When V7LiO16 [Pm, monoclinic] is calculated with DFT (r2SCAN), the cell volume per atom is 11 Å³ per atom.

We ran hybrid DFT (HSE06) on In4ZnAs4Te [Cc, monoclinic] and found that its calculated direct gap Eg^dir is 0.71 eV.

We ran r2SCAN+rVV10 on rock-salt indium(II) telluride and found that its density is 6.79 g/cm^3, its energy of cohesion is 2.97 eV per atom and its electronic density of states at the Fermi level N(EF) is 0.445 per eV per atom. As measured, InTe (I4/mcm) has a density of 6.29 g/cm³ (298 K).

When Zn3B4O9 [Cmm2, orthorhombic] is calculated with DFT (r2SCAN), the electron effective mass m* is 0.46 m₀.